First-principles data

W [Im-3m], Mo on W's site at the 1/2⟨111⟩ 71° mixed dislocation, Burgers vector 1/2⟨111⟩, line along ⟨111⟩, glide plane (110), one defect per 8.2 Å of line | GGA-PBEsol (remark: the same calculation in r2SCAN missed its lab check) | binding energy to the dislocation (positive if they attract) 0.12 eV